Computed values

DFT (r2SCAN) run on Pd16SbP5 in P-1 finished: NN Pd–P separation = 2.28 Å, NN Pd–Sb separation = 2.65 Å
DFT (r2SCAN) run on Mg-Rh-Ga compound MgRhGa in P-6m2 finished: (ρλ)_max (worst transport axis) = 26.0 ×10⁻¹⁶ Ω m²
r2SCAN+U shifted to the HSE06 gap run on gallium chromium molybdenum oxide (GaCrMoO6) in P4_2nm finished: computed blueshift of the absorption onset from the bandgap = 0.04 eV, direct optical absorption onset E_onset at 10 μm⁻¹ = 2.90 eV, direct-transition absorption coefficient α(589 nm) = 0.00 per μm, ideal solar cell efficiency η (thickness L = 0.5 μm, direct absorption) = 15.9 %
DFT (r2SCAN) run on Sr-Cu-Al compound Sr4Cu3Al in Pmm2 finished: ε″ (interband, 3 eV) = 4.7, ε″ (interband, 5 eV) = 2.7
hybrid DFT (HSE06) run on silver ruthenium oxide (AgRuO3) in R-3 finished: computed band-gap energy = 1.61 eV
DFT (r2SCAN) run on Sm-Tl compound Sm5Tl3 in I4/mcm finished: bulk modulus = 50.3 GPa
r2SCAN shifted to the HSE06 gap + SOC run on NaPb2SbBr8 in P2/m finished: index of refraction for b-polarized light (589 nm) = 2.45, refractive index for 589 nm light polarised at an angle of 16° to the a-axis = 2.55, refractive index n for 589 nm light polarised at 17° to the c axis = 2.56
DFT (r2SCAN) run on magnesium palladium platinum oxide (MgPdPt2O6) in Cmmm finished: Mg-site V_zz = 1.96 ×10²¹ V/m², EFG asymmetry parameter η at the Mg site = 0.41, absolute value of eQV_zz/h at the magnesium nucleus = 9.42 MHz, position of the highest-frequency peak in the magnesium NQR spectrum = 2.74 MHz